Calculated properties

r2SCAN+U gives Ba3Mn2IrO9 [R-3m] a maximum local magnetic moment of 2.63 μB and a μ0M of 0.00 T.

r2SCAN gives ZnHfRuO6 [P-31c] a cell volume per atom of 11.2 Å^3/atom.

r2SCAN predicts that Co6Pd3C [Fmmm] has a mass density of 9.41 g/cm3, an energy above the lowest-energy combination of other phases of 198 meV/atom, an E_coh per atom of 4.64 eV atom⁻¹ and a DOS at the Fermi level of 0.71 per eV per atom.

r2SCAN+rVV10 gives Mo2S5 [R-3m] (remark: the magnetic order is undecided) a maximum local magnetic moment of 0.15 μB, a μ0M of 0.02 T, an unsigned degree of spin polarisation at EF of 40 % and an energy of the lowest non-ferromagnetic order relative to the ferromagnetic state of 4 meV per magnetic atom.

r2SCAN+rVV10 predicts that TiTaBi2 [Cm] has a ΔHf of -0.12 eV atom⁻¹.

r2SCAN predicts that Ti3B2 [C2/m] has a mass density of 4.58 g/cm3, an energy above the lowest-energy combination of other phases of 8 meV/atom, an E_coh per atom of 5.99 eV atom⁻¹ and a DOS at the Fermi level of 0.48 per eV per atom.

r2SCAN gives lithium selenoindate [P-4m2] a net magnetic moment μ of 0.00 Bohr magnetons per atom.

r2SCAN predicts that Ag2CuAsS4(111) surface [I-42m] (remark: may be polar) has a surface energy γ of 0.33 J m-2.

r2SCAN predicts that Mn3Pd [Immm] has a ΔHf of -0.27 eV atom⁻¹.

PET-MAD, harmonic, on a structure that the potential relaxed and DFT didn't gives InAl2TiO6 [R32] a MLIP-predicted lowest ω_opt(Γ) (< 0 if imaginary) of 23 cm-1, an ω_max(Γ) (MLIP, no LO-TO splitting) of 812 cm-1, a phonon ω_min over cell-doubling q (ML potential, < 0 if imaginary) of 15 cm-1, a largest imaginary phonon frequency from a machine-learning potential (given as negative, 0 if none) of 0 cm-1, a maximum phonon frequency (machine-learning potential) of 823 cm-1 and a mean phonon frequency ⟨ω⟩ (MLIP) of 415 cm-1.

r2SCAN predicts that ScInS2 [P63/mmc] has a ΔHf of -1.51 eV atom⁻¹.

r2SCAN gives SrNb2O5 [P2/m] a mass density of 5.53 g/cm3, an energy above the lowest-energy combination of other phases of 19 meV/atom, an E_coh per atom of 6.62 eV atom⁻¹ and a DOS at the Fermi level of 0.15 per eV per atom.

r2SCAN predicts that LiBeTiF7 [R3] has a computed Eg (direct) of 4.96 eV.

r2SCAN predicts that Nb2V4O9(01-12) surface [P3c1] has a surface energy γ of 1.41 J m-2.

r2SCAN gives Ba4Be4Si19(321) surface [I-43m] (remark: may be polar) a surface energy γ of 1.19 J m-2.

r2SCAN+U gives Mg3MnFe4Mo4O16 [Cm] a magnetization allowing for noncollinear spins of 0.25 T and a m_net per magnetic atom (spins free to rotate) of 0.77 μB.

a learned potential, on a structure that the potential relaxed and DFT didn't gives InWO4 [P-1] a MLIP-relaxed volume (no DFT relaxation) of 11.75 Å^3/atom, a formation energy from a machine-learning potential on its own relaxed structure without DFT relaxation of -2.027 eV atom⁻¹ and a ML-potential decomposition energy (negative if stable, structure relaxed by the potential and not by DFT) of 29 meV/atom.

r2SCAN predicts that WReCN [P63/mmc] has a ΔHf of -0.18 eV atom⁻¹.

r2SCAN predicts that the (107) surface of Y7Mg2H10 [I4/mmm] has a surface energy γ of 1.01 J m-2.

r2SCAN+rVV10 gives HgSnAs2(103) surface [I-42d] a surface energy γ of 0.57 J m-2.

r2SCAN gives BiGaO2(CO3) [Pnma] a ΔHf of -1.63 eV atom⁻¹.

r2SCAN gives V2Al5C5 [P63/mmc] a K0 of 177 GPa.

r2SCAN gives BaZr3O4N2 [Cm] a ΔHf of -2.83 eV atom⁻¹.

PBEsol+DMFT at 600 K with a fixed double counting, paramagnetic predicts that Co2NiCu5 [R-3m] (double counting: fixed, bands: pbesol, kelvin: 600) has a charge gap of the paramagnetic DMFT solution of 0.0 eV, a mass enhancement m*/m from DFT+DMFT of 2.40, a DMFT electronic specific heat coefficient per formula unit of 90.1 mJ/(mol K²), a largest long-lived local moment along one axis in paramagnetic DMFT of 1.00 μB and a largest DMFT instantaneous on-site magnetic moment (z component) of 1.65 μB.

r2SCAN predicts that Li3Mn8Ga5 [Pm-3m] has a K0 of 71 GPa.

r2SCAN gives CoAuO2 [R-3m] a cell volume per atom of 10.9 Å^3/atom.

r2SCAN predicts that Ag2Zn2SiO5 [P1] has a mass density of 5.93 g/cm3, an energy above the lowest-energy combination of other phases of 41 meV/atom, an E_coh per atom of 4.34 eV atom⁻¹ and a DOS at the Fermi level of 0.04 per eV per atom.

r2SCANh predicts that GeTc2O6 [P42/mnm] has a net magnetic moment μ of 0.00 Bohr magnetons per atom.

r2SCAN predicts that Cr2Ga3Si [Cmcm] has a net magnetic moment μ of 0.00 Bohr magnetons per atom.

r2SCAN+rVV10 gives BaSe2S(001) surface [Cmm2] a surface energy γ of 0.56 J m-2.

a learned potential, on a structure that the potential relaxed and DFT didn't predicts that KAl2AsS2 [Cmcm] has a MLIP-relaxed volume (no DFT relaxation) of 25.29 Å^3/atom, a formation energy from a machine-learning potential on its own relaxed structure without DFT relaxation of -1.109 eV atom⁻¹ and a ML-potential decomposition energy (negative if stable, structure relaxed by the potential and not by DFT) of 149 meV/atom.

r2SCAN+U gives CrMoO3 [P-3] a cell volume per atom of 10.8 Å^3/atom.